We ran PBE on ZrO2 (Pbcn) and found that its density is 5.356 g/cm3, its average nearest-neighbor distance ⟨dNN⟩ is 2.056 Å, its unit cell dimension a is 4.994 Å, its cell length b is 5.801 Å, its c is 5.275 Å and its average distance from the Zr site to its 6 nearest neighbors is 2.125 Å. Measurements on ZrO2 (phase not stated) find a density of 5.76 g/cm³.